Calculated properties

r2SCAN+U gives Cr7Ba8AsF40 in P1, No. 1 a density of 4.80 g/cm³ and an energy above competing phases of 8 meV/atom. r²SCAN predicts that NdPd2Ge in Pnma has a density of 9.30 g/cm³, an energy above competing phases of -2 meV/atom and a states at Fermi level of 0.40 per eV per atom.